DFT results

Cd3Hg2Se5 (R3m), -1% biaxial strain in the (10-10) plane | PET-OMat-S (machine-learned potential) | volume: 30.0 Å³/atom
ordered CdSe0.2Te0.8 (No. 82) | PET-OMAD-S (machine-learned potential) | elastic constant C44: 19.07 GPa | Poisson's ratio (Hill average): 0.356 | longitudinal speed of sound in a polycrystal: 3.213 km/s | transverse speed of sound in a polycrystal: 1.521 km/s | elastic Debye temperature: 158.9 K